{"formula": "Σ67 (776)[1-10] symmetric tilt grain boundary in bcc Ta", "xc": "PBEsol+SOC + Landauer transport", "remark": "the same calculation in r2SCAN missed its lab check; may depend on the cell's size", "specific resistance [fΩ m²]": 0.845, "mean electron reflection probability [%]": 59.8, "Landauer conductance per unit cross-sectional area [×10¹⁵ S/m²]": 0.7077}
{"formula": "clean germanium-terminated silicon (001) surface, 2×1", "case": "neutral P atom on Si's site, 2.36 nm² simulation cell", "xc": "rev-vdW-DF2//r²SCAN+rVV10", "remark": "r2SCAN+rVV10 missed its lab check; may include the trapping of the dopant's carrier", "segregation energy from the ninth to the second atomic layer, negative if favourable [eV]": -0.49, "E_seg, 9th → 3rd layer, between dimer rows (negative if favorable) [eV]": -0.10, "layer-9-to-layer-3 segregation energy, beneath-dimer-row position, negative values favour segregation [eV]": -0.40, "E_seg, 9th → 4th layer, between dimer rows (negative if favorable) [eV]": -0.12, "segregation energy from the ninth to the fourth atomic layer (under a dimer row), negative if favourable [eV]": -0.38, "E_seg(9→6), negative = favourable [eV]": -0.12}
{"formula": "180° domain wall parallel to (21-30) in Al0.870Sc0.130N (wurtzite, P6_3mc)", "case": "IDB* inversion domain boundary, kinks every 2½ unit cells, wall step by motion of these kinks, one realization of random disorder on 216 sites", "xc": "r²SCAN+rVV10", "remark": "not checked against measurements", "γDW [mJ/m²]": 251}
{"formula": "monoclinic indium gallium zinc oxide", "sg": "No. 10", "case": "(Hf(In)–O(i)) defect complex, ordered cation arrangement, most stable geometry at each charge q", "xc": "r2SCAN", "remark": "the supercell may bias an open shell's anisotropy; not checked against measurements", "lowest principal elastic dipole moment at charge +2 and EF = Ev (positive sign: defect expands the lattice) [eV]": 4.1, "median eigenvalue of Pij for q = +2 and EF = Ev (positive = lattice expansion) [eV]": 11.8, "maximum principal elastic dipole, charge +2, EF − E_VBM = 0 (positive for expansion) [eV]": 26.1}
{"formula": "H2O/monolayer MoSe2, freestanding", "case": "intact molecule, surface coverage 0.66 nm^-2", "xc": "r²SCAN+rVV10", "d_min(H_ads···Se_surf), nonbonded [angstrom]": 2.89, "largest adsorption-induced change in O-H bond length [angstrom]": 0.002}
{"formula": "unsupported (101) slab of rutile SnO2 (space group P42/mnm) containing 5 cation layers", "case": "adsorbate-free", "xc": "PBEsol on r²SCAN+rVV10 geometries", "remark": "not checked against measurements", "surface energy per unit area (mean of both faces) [J/m2]": 1.56, "energy relative to bulk rutile (P42/mnm) [meV per cation]": 529.0, "magnitude of the vacuum potential step across the slab [eV]": 0.00}
{"formula": "bare W(110)", "case": "reaction MoO2Cl2 → MoO2Cl* + Cl* at a full inhibitor layer of 3-hexyne (bound by hexyne → C6H9* + ½ H2; 3.4 per nm²), 1.48 nm² cell", "xc": "r²SCAN+rVV10", "remark": "not checked against measurements", "energy change of reaction from isolated reactants to adsorbed products [eV]": -1.90}
{"formula": "monoclinic hafnium dioxide", "case": "(Mg(Hf)–N(O)) defect complex, charge +2, spin 1/2, on the O site with 3 Hf at a mean 2.08 Å, about C1 symmetry, nucleus: O with 1 N at 1.31 Å and 2 Hf at 2.15 to 2.44 Å, 1.31 Å from the atom with the most spin", "xc": "r²SCAN on HSE06 geometries", "remark": "in a test radical the isotropic part was over 25% off the all-electron value", "¹⁷O hyperfine coupling (Axx + Ayy + Azz)/3 [MHz]": -31.8, "anisotropic ¹⁷O hyperfine coupling constant b (A∥ = a + 2b) [MHz]": -36.2}
{"formula": "gaseous InF3⁺", "case": "doublet, cation of: indium trifluoride", "xc": "ωB97X-D3(BJ)", "harmonic wave number ν̃ of vibration 1 of 6 in order of increasing energy [cm^-1]": 52, "harmonic wave number ν̃ of vibration 2 of 6 in order of increasing energy [cm^-1]": 120, "harmonic wave number ν̃ of vibration 3 of 6 in order of increasing energy [cm^-1]": 313, "harmonic wave number ν̃ of vibration 4 of 6 in order of increasing energy [cm^-1]": 342, "harmonic wave number ν̃ of vibration 5 of 6 in order of increasing energy [cm^-1]": 577, "harmonic wave number ν̃ of vibration 6 of 6 in order of increasing energy [cm^-1]": 733}
{"formula": "ScAl7N8", "sg": "Cm", "case": "Sb on Sc's site, an ordered alloy, in the growth that favours it most, with chemical potentials relative to the elements of 0 eV for Sb and -3.33 eV for Sc", "xc": "r²SCAN with HSE06 band edges", "remark": "the host itself is unstable; the chemical potentials are unsure; not checked against measurements", "formation energy in the +2 charge state with the Fermi level at the valence band maximum [eV]": -3.08, "formation energy in the +1 charge state with the Fermi level at the valence band maximum [eV]": 0.34, "formation energy in the 0 charge state with the Fermi level at the valence band maximum [eV]": 3.90, "formation energy in the -1 charge state with the Fermi level at the valence band maximum [eV]": 8.77, "formation energy in the -2 charge state with the Fermi level at the valence band maximum [eV]": 13.93, "formation energy in the -3 charge state with the Fermi level at the valence band maximum [eV]": 19.66}
{"formula": "reaction cyclo[C(CH(CH3)2)CHCHC(CH3)(O)CHCH]* → cymene* + O* on Ru(10-15)", "case": "cymene: p-cymene", "xc": "harmonic transition-state theory on RPBE//rev-vdW-DF2", "base-10 logarithm of the forward reaction rate constant in s⁻¹ at 200 °C": 10.4, "base-10 logarithm of the forward reaction rate constant in s⁻¹ at 300 °C": 10.8, "base-10 logarithm of the forward reaction rate constant in s⁻¹ at 400 °C": 11.1, "log₁₀(k_−1/s⁻¹), reverse step, per site with θ = 1 for each reacting adsorbate, T = 300 °C": -3.5}
{"formula": "gas-phase ion-pair formation e⁻ + Mo(acac) → Mo⁺ + acac⁻ + e⁻", "case": "acac: acetylacetonato", "xc": "ωB97M-V//ωB97X-D3(BJ)", "remark": "not checked against measurements; a ground state's spin is unsure", "thermochemical onset at 0 K [eV]": 7.33}
{"formula": "Zn/Hf co-substituted wurtzite AlN with cation-site fractions of 16.7% Zn and 16.7% Hf", "case": "(0001) film, biaxial strain ε = -2%, one quasi-random cation arrangement in an Al32Zn8Hf8N48 cell", "xc": "LDA", "remark": "not checked against measurements", "a-axis lattice constant [angstrom]": 3.129, "c lattice parameter [angstrom]": 5.105}
{"formula": "reaction IrSi(s) + SiHCl3(g) → 1/4 Ir4Si5(s) + 3/4 SiCl4(g) + 1/2 H2(g)", "xc": "r²SCAN+rVV10//rev-vdW-DF2", "remark": "not checked against measurements", "electronic energy of reaction [eV]": -0.14, "reaction free energy at 200 °C with each gas at 1 bar [eV]": -0.19, "reaction free energy at 300 °C with each gas at 1 bar [eV]": -0.20, "reaction free energy at 400 °C with each gas at 1 bar [eV]": -0.20}
{"formula": "a-SiO2 with an OH site density of 4.1 sites/nm²", "case": "reaction O-H* + Ru(cymene)(chd) → O-Ru(chd)(cymene·H)* (Ru(cymene)(chd) = (1,3-cyclohexadiene)(p-cymene)ruthenium) at a full inhibitor layer of bis(dimethylamino)dimethylsilane (bound by SiMe2(NMe2)2 + H* → SiC4H12N* + C2H7N; 2.1 per nm²), 1.45 nm² periodic slab model", "xc": "HSE06-D3(BJ)//r²SCAN+rVV10", "remark": "not checked against measurements; from a constrained structure, not a true saddle; one patch of a glass that a learned potential made; the slab has a lower form", "apparent activation energy relative to the separated reactants [eV]": 1.55, "energy barrier with respect to the adsorbed state [eV]": 2.40, "shift of the transition-state energy by the inhibitor, inhibited less uninhibited surface, each at its best site [eV]": 1.19}
{"formula": "pseudomorphic Mo on Ir(111)", "xc": "RPBE", "remark": "the same calculation in r2SCAN+rVV10 missed its lab check on wetting", "formation energy per atom of monolayer 1 relative to the unstrained bulk metal (negative = wetting) [eV]": 0.05, "formation energy per atom of monolayer 2 relative to the unstrained bulk metal [eV]": 0.29, "formation energy per atom of monolayer 3 relative to the unstrained bulk metal [eV]": 0.35, "change in surface energy on adding the first monolayer, relative to the bulk metal [J/m2]": 0.12, "binding energy per atom of the first monolayer relative to free atoms (positive = bound) [eV]": 5.60, "burial energy per atom of the first monolayer, below the substrate's top layer [eV]": -0.90}
{"formula": "orthorhombic Y2B3C2", "sg": "No. 65", "case": "relaxed using the r2SCAN functional, a the shortest axis and b the longest", "xc": "r²SCAN + Boltzmann transport with a constant mean free path", "remark": "this method missed its lab check; a component's sign depends on the scattering that is assumed; the bands' parts of the mean Hall coefficient nearly cancel, so unequal scattering could change even its sign", "ordinary RH at 295 K (H ∥ a, low-field limit, negative if electron-like) [×10⁻¹⁰ m³/C]": -0.470, "ordinary RH (B ∥ b, B → 0, 295 K) [×10⁻¹⁰ m³/C]": -1.49, "ordinary Hall coefficient R0 in the low-field limit (T = 295 K, H ∥ c, negative for electrons) [×10⁻¹⁰ m³/C]": 2.52, "orientation-averaged normal Hall coefficient at 295 K (low field, negative for n-type conduction) [×10⁻¹⁰ m³/C]": 0.185}
{"formula": "uncovered (111) face of CoSi2 with a terminal silicon–cobalt–silicon trilayer", "case": "surface Si atom (bonded to 3 Co and 3 Si, and to Cl of the adsorbate; 0.1 Å below the adsorbate-free surface's top heavy atom; one of 3 alike) beside intact adsorbed BCl3, areal coverage of 0.91 per square nanometer", "xc": "PBEsol ΔSCF on r²SCAN+rVV10 geometries", "remark": "its lab check passed, but had no case like this; at best metastable, as a reacted form is lower", "Si 2p3/2 core-level binding energy relative to EF (calibrated against one experimental peak) [eV]": 99.67, "XPS chemical shift of Si 2p3/2 from the substrate component [eV]": 0.10}
{"formula": "β-Si3N4", "sg": "P63/m", "case": "Au on Si's site, net spin 0 μB at charge -1 and 1 μB at charge -2, in a metastable form at charge -1", "xc": "HSE06 + one-dimensional multiphonon theory", "remark": "a lower electronic state was found; from an extrapolated curve; other routes probably dominate; such values missed their lab check badly, and real capture can be far faster", "direct MPE hole capture cross section at room temperature (initial charge -2) [cm²]": 7e-20, "direct MPE hole capture cross section at 150 K (initial charge -2) [cm²]": 4.8e-20, "direct MPE hole capture cross section at 450 K (initial charge -2) [cm²]": 1.5e-19, "direct multiphonon hole capture coefficient at room temperature for the defect in charge state -2 [cm³/s]": 8.1e-13, "Ea(σp) near 300 K, q = -2 before capture [eV]": 0.03}
{"formula": "a bilayer of α-In2Se3 (fourfold side down) on α-In2Se3 (fourfold side up) in AcBbA AbBcA stacking", "case": "under a vertical pressure of 4 GPa, sites lettered from the bottom, anions in capitals", "xc": "rev-vdW-DF2", "remark": "not checked against measurements; a layer's own planes slip at some shifts, so it may keep its form only by symmetry; sensitive to the choice of valence shells", "energy (enthalpy) relative to AcBbA BcCaB stacking [meV per unit cell]": 367.02, "van der Waals gap (distance between facing atomic planes) [angstrom]": 3.336}
{"formula": "pair of neutral Fe and Sb atoms in vacuum", "case": "pair energy minus the sum of the isolated-atom energies, lowest state found", "xc": "scalar-relativistic r²SCAN", "remark": "not checked against measurements", "potential energy of interaction with the atoms 2.2 Å apart [eV]": -1.675}
{"formula": "gaseous As(OMe)3", "case": "name: trimethoxyarsine", "xc": "ωB97M-V//ωB97X-D3(BJ)", "energy of the relaxed cation relative to the cation at the neutral geometry [eV]": -0.61}
{"formula": "gas-phase reaction Al(CH3CH(CH2)CH3)2Cl → Al(CH3CH(CH2)CH3)(CH3)Cl + CH3CHCH2", "xc": "r²SCAN-D4//PBE0-D3(BJ)", "remark": "not checked against measurements", "enthalpy change for the reaction at 298 K [kJ mol⁻¹]": 79.1}
{"formula": "smooth, adsorbate-free (411)-oriented BCC Mo surface", "case": "primitive in-plane cell", "xc": "PBEsol + Boltzmann transport", "remark": "the same calculation in r2SCAN missed its lab check", "1 - p (0 for a specular surface)": 0.588, "dρ/d(1/t) per surface in the thick-film limit, averaged over transport directions [μΩ cm nm]": 7.02, "resistivity size-effect coefficient per surface, Δρ × t, thick-film limit, transport along [01-1] [μΩ cm nm]": 7.81, "resistivity size-effect coefficient per surface, Δρ × t, thick-film limit, transport along [1-2-2] [μΩ cm nm]": 6.23, "complement of the specularity parameter, 1 - p, before structural relaxation (0 for specular scattering)": 0.557, "thickness-normalised excess resistivity Δρ·d for one surface of a thick film, 100% diffuse scattering [μΩ cm nm]": 11.94}